DFT results

With ωB97M-V/SMD//B3LYP-D4, we obtain for the aqueous cleavage of the Si-O bond of Si-OH at a corner of the cage Si4O6, whose other corners bear H (a cluster model of SiO2) by HF2⁻ (3 additional explicit water molecules, 1 M etchant, associative pathway, not the lowest path found) (remark: this method missed its lab check) a Gibbs energy barrier at 25 °C (largest rise from the reactants or any minimum reached first) of 33.3 kJ/mol.
Calculations on Si-Si bond oxidation by H2SO5 in water (silicon cluster model Si(SiH3)(OH)2-SiH3) (3 extra explicit H2O, preassociated etchant at 1 mol/L, concerted oxidation) with r2SCAN-D4/SMD//B3LYP-D4 (remark: this method missed its lab check; another saddle is lower in this method) yield a Gibbs energy barrier at 25 °C (largest rise from the reactants or any minimum reached first) of 66.1 kJ/mol and a log10 of the Eyring rate per bond in s⁻¹ (25 °C, 1 mol/L of preassociated etchant) of 1.2.
Calculations on the aqueous oxidation of the Ge-Si bond of Ge(OSiH3)2(SiH3)-SiH3 (a cluster model of SiGe under its native oxide) by H2O2 (3 further explicit waters, etchant at 1 mol/L, multistep oxidation) with ωB97M-V/C-PCM//B3LYP-D4 (remark: this method missed its lab check; ωB97M-V's barriers for Ge and SiGe are far above those from measured etch rates) yield a Gibbs energy barrier at 25 °C (largest rise from the reactants or any minimum reached first) of 89.4 kJ/mol and a log10 of the Eyring rate per bond in s⁻¹ (25 °C, 1 mol/L of etchant) of -2.9.
With PBE0-D3(BJ)/SMD//B3LYP-D4, we obtain for H3PO4-mediated Cd–Te bond scission in the CdTe model cluster Cd(OH)(H2O)2-TeH in water (3 additional explicit water molecules, 1 M etchant, direct pathway without an adduct, not the lowest path found) (remark: this method missed its lab check; the metal has fewer neighbors than in many solids, so may react far more easily than its film; the metal may hold too few waters; ωB97M-V's barriers on metals are below measured ones) a Gibbs energy barrier at 25 °C (largest rise from the reactants or any minimum reached first) of 73.2 kJ/mol.
With PBE0-D3(BJ)/SMD//B3LYP-D4, we obtain for rupture of the B-O bond between BF3 and OSiH3 in the monoanionic borosilicate glass cluster by H2O in water (3 further explicit waters, in pure water, an alternative to the lowest path found, dissociative path) (remark: this method missed its lab check; rough, as a constrained structure stands in for a saddle) a Gibbs energy barrier at 25 °C (largest rise from the reactants or any minimum reached first) of 162.1 kJ/mol.
With ωB97M-V/SMD//B3LYP-D4, we obtain for the aqueous oxidation of the Si-Si bond of SiH(OSiH3)(SiH3)-SiH3 (a cluster model of silicon's native oxide) by ClO⁻ (alternative path (not the lowest found) via multi-step oxidation, 3 extra explicit waters, 1 M etchant) (remark: this method missed its lab check; only the oxidant's O transfer was searched, and its Cl transfer may be much faster) a Gibbs energy barrier at 25 °C (largest rise from the reactants or any minimum reached first) of 45.6 kJ/mol.
With PBE0-D3(BJ)/SMD//B3LYP-D4, we obtain for HF-mediated Ga–As bond scission in the GaAs model cluster Ga(OH)2(H2O)-AsH2 in water (pathway other than the lowest located, new ligand first coordinates at the metal center, 6 additional waters treated explicitly, 1 molar etchant) (remark: this method missed its lab check; the metal has fewer neighbors than in many solids, so may react far more easily than its film; the metal may hold too few waters; ωB97M-V's barriers on metals are below measured ones) a Gibbs energy barrier at 25 °C (largest rise from the reactants or any minimum reached first) of 86.2 kJ/mol.
Calculations on H3PO4-mediated Al–Sb bond scission in the AlSb model cluster AlCl2(H2O)-SbH2 in water (1 M etchant, 3 more waters treated explicitly, bond from the metal to the incoming group forms first) with r2SCAN-D4/SMD//B3LYP-D4 (remark: this method missed its lab check; the metal has fewer neighbors than in many solids, so may react far more easily than its film; the metal may hold too few waters; ωB97M-V's barriers on metals are below measured ones) yield a Gibbs energy barrier at 25 °C (largest rise from the reactants or any minimum reached first) of 34.8 kJ/mol and a log10 of the Eyring rate per bond in s⁻¹ (25 °C, 1 mol/L of etchant) of 6.7.
With ωB97M-V/SMD//B3LYP-D4, we obtain for the oxidation by aqueous H2SO5 of the Si-Si bond at a (100)-like SiH(OH)-Si edge site of the H-terminated Si10 cage model of silicon (3 further explicit waters, etchant at 1 mol/L, its parts already together, a second alternative to the lowest path found, multistep oxidation) (remark: this method missed its lab check) a Gibbs energy barrier at 25 °C (largest rise from the reactants or any minimum reached first) of 109.6 kJ/mol.
With PBE0-D3(BJ)/SMD//B3LYP-D4, we obtain for the aqueous cleavage of the Zn-O bond of Zn(OH)(H2O)2-OSn(OH)3 (a cluster model of an oxide of In, Ga, Zn or Sn, such as IGZO or ITO) by water (hydrolytic cleavage in neat water with 3 additional explicit waters) (remark: this method missed its lab check; the metal has fewer neighbors than in many solids, so may react far more easily than its film; the metal may hold too few waters; ωB97M-V's barriers on metals are below measured ones; forms with a further bridge, which can be much lower, were left out) a Gibbs energy barrier at 25 °C (largest rise from the reactants or any minimum reached first) of 36.0 kJ/mol and a log10 of the Eyring rate per bond in s⁻¹ (25 °C, in pure water) of 6.5.
With ωB97M-V/SMD//B3LYP-D4, we obtain for hydrolysis of the Si–O bond in the SiO2 cluster model Si(OH)F2-OSiH3 by H2O in aqueous solution (no added explicit water, 1 mol L⁻¹ etchant, alternative associative mechanism to the lowest-lying path found) (remark: this method missed its lab check; the vibrations don't confirm a saddle) a Gibbs energy barrier at 25 °C (largest rise from the reactants or any minimum reached first) of 121.1 kJ/mol.
Calculations on HCl-mediated Al–As bond scission in the AlAs model cluster AlCl2(H2O)-AsH2 in water (direct mechanism without adduct formation, not the lowest-energy route found, 3 extra explicit waters, 1 mol L⁻¹ pre-associated etchant) with ωB97M-V/SMD//B3LYP-D4 (remark: this method missed its lab check; the metal has fewer neighbors than in many solids, so may react far more easily than its film; the metal may hold too few waters; ωB97M-V's barriers on metals are below measured ones) yield a Gibbs energy barrier at 25 °C (largest rise from the reactants or any minimum reached first) of 54.8 kJ/mol.